First-principles data

| Compound | Symmetry | System | Method | Mean outward shift of the defect site's first shell of neighbours [Å] | Largest shift of a host atom [Å] |
|---|---|---|---|---|---|
| CuAl3 | P4/mmm | neutral Cu vacancy, 32-atom cell | PBE | -0.030 | 0.094 |
| NbVO5 | Cc | neutral V vacancy, 28-atom cell | PBEsol | 0.328 | 0.899 |
| Zr3W2Si3 | P63/mcm | neutral W-on-Zr antisite, 32-atom cell | PBEsol | -0.032 | 0.088 |
| ScIn3O6 | R3 | V_In× (site 1 of 3), 30 atoms/cell | PBE | 0.250 | 0.319 |
| Cd2SSe | P3m1 | neutral Se vacancy (site 3 of 3), 36-atom cell | PBEsol | -0.520 | 0.605 |
| HfZr4C2N3 | Cm | V_Zr× (site 1 of 4), 30 atoms/cell | PBE | 0.113 | 0.130 |
| Cd3SSeTe | P3m1 | V_S×, 24 atoms/cell | r²SCAN | -0.216 | 0.960 |
| ordered ZnS0.25Se0.25Te0.5 | P3m1 | V_Te× (site 2 of 2), 32 atoms/cell | r²SCAN | -0.108 | 1.088 |
| Pb5Sb | R32 | neutral Pb vacancy (next to 10 Pb and 2 Sb), 24-atom cell | PBEsol | -0.032 | 0.136 |
| TiSn3O8 | C222 | V_O× (site 2 of 3), 36 atoms/cell | PBE | -0.144 | 0.815 |
| MgCd2Zn2S5 | Cm | neutral Cd-on-Zn antisite (site 1 of 2), 30-atom cell | PBEsol | 0.153 | 0.174 |
| NbWIr2O8 | Cmmm | neutral W-on-Ir antisite, 24-atom cell | PBEsol | -0.053 | 0.156 |
| beta-Ge3N4 | P63/m | neutral N vacancy (site 2 of 2), 28-atom cell | PBE | -0.101 | 0.102 |
| LaAl2Ge2 | P-3m1 | Ge_Al×, 45-atom supercell at -1.5% (0001) epitaxial strain | PBEsol | 0.024 | 0.092 |
| ordered Mg0.5Cd0.5 | P3m1 | V_Cd× (site 1 of 3), 24 atoms/cell | PBE | -0.033 | 0.083 |
| Cd3Zn3S5Se | P3m1 | V_Cd× (site 2 of 3), 36 atoms/cell | PBEsol | -0.226 | 0.230 |
| Ti4Co7Ge6 | Im-3m | V_Ti×, 34 atoms/cell | PBEsol | -0.044 | 0.133 |
| InGaAl4N6 | Cm | V_N× (site 3 of 6), 36 atoms/cell | PBE | -0.016 | 0.073 |
| ordered Zr0.5Ti0.5O2 | Pc | V_O× (site 1 of 4), 24 atoms/cell | PBEsol | 0.024 | 0.115 |
| ordered Hf0.5Zr0.5GeO4 | C2 | V_Ge× (site 2 of 2), 24 atoms/cell | r²SCAN | 0.128 | 0.138 |
| LiH2N | C2 | neutral H vacancy (site 1 of 2), 32-atom cell | PBE | 0.051 | 0.446 |
| Si | - | V_Si×, 32 atoms/cell | PBE | -0.104 | 0.104 |
| GaAlO3 | R-3 | V_O×, 40 atoms/cell | PBEsol | -0.072 | 0.494 |
| chalcopyrite LiInTe2 | - | Li_In×, 32 atoms/cell | r²SCAN | -0.032 | 0.076 |